{"compound": "monoclinic (P21/c) Hf₀.₅Zr₀.₅O₂ with Se on 6.25% of the anion sites", "system": "stress-free, one quasi-random Hf16Zr16O60Se4 cell", "method": "HSE06 on r2SCAN+rVV10 geometries", "remark": "not checked against measurements", "shift of the highest occupied level from its position in the polar Pca2_1 phase, using anion alignment [eV]": 0.07, "ΔE_CBM vs polar Pca21 phase (anion alignment) [eV]": -0.06}